| compound | space group | case | theory | result |
|---|---|---|---|---|
| Co2RhNb2 | P4/mbm, tetragonal | Ag_{Rh}, 1/6 substitution | DFT-r2SCAN | substitutional energy 1.14 eV |
| SnPtO4 | Cmmm | (010) surface, 9.9 Å film | DFT-PBEsol | computed Eg 0.00 eV |